Computed values

We ran PBEsol on lithium sodium bismuth sulfide (LiNaBi2S4) (P2/m, no. 10) and found that its bulk modulus is 45 GPa. We ran MACE-MPA-0 (machine-learned potential) on intermetallic Ru3Cu (Pmm2, no. 25) and found that its volume is 13 Å³ per atom. We ran SCAN+rVV10 on indium aluminum oxide (InAlO3) (R3c, no. 161) and found that its hole mass (harmonic mean over directions) is 2.654 m_e. We ran LDA on In5AsSb4 (R3m, no. 160) and found that its volume is 33 Å³ per atom. When strontium molybdenum fluoride (SrMoF6) (R-3m, no. 166) is calculated with r²SCAN, the volume is 14 Å³ per atom. We ran PET-MAD-S 1.6 (machine-learned potential) on CdSn4Se5 (I4/mmm) (remark: without LO-TO splitting) and found that its highest zone-center phonon frequency is 173 cm⁻¹. We ran PBEsol on barium strontium antimonide (Ba2SrSb2) (P-3m1, no. 164) and found that its volume is 41 Å³ per atom. When PbAgTeF (P4/nmm, no. 129) is calculated with PBEsol, the bulk modulus is 60 GPa. We ran HSE06 on intermetallic V6CrRu (Cmmm, no. 65) (under 5 GPa pressure) and found that its computed band gap is 0.0 eV. We ran PBEsol on intermetallic TaCrAl6 (P4/mmm, no. 123) and found that its volume is 15 Å³ per atom. We ran r2SCAN+rVV10 on niobium manganese telluride (NbMn2Te6) (C2/m, no. 12) (remark: doubtful: it relaxed to a cell whose proportions differ from the given one's by over 8%) and found that its formation energy is -0.4 eV per atom. When Sr3Ru2Se7 (I4/mmm) is calculated with r²SCAN, the lattice constant a is 4.669 Å, the lattice constant c is 27.20 Å, the density is 5.701 g/cm³ and the mean distance to the nearest neighbour is 2.689 Å.